First-principles data

When the Y-Ga compound Y5Ga (space group No. 123) is calculated with SevenNet-0 (machine-learned potential), the bulk modulus is 44 GPa.